Calculated properties

With ωB97M-V//ωB97X-D3(BJ), we obtain for the product-side complex of the gas-phase protolysis Ta(N(CH<sub>3</sub>)<sub>2</sub>)5 + HCOOH = Ta(N(CH<sub>3</sub>)<sub>2</sub>)4(HCOO) + HN(CH<sub>3</sub>)<sub>2</sub> (singlet) (remark: not checked against measurements) a ΔH(298 K) relative to separated reactants of -144.6 kJ/mol.
With RPBE//rev-vdW-DF2, we obtain for splitting of CHCCH* into co-products CHC* and CH* on the (100) face of rhodium an energy barrier for the surface reaction from the adsorbed initial state of 0.93 eV.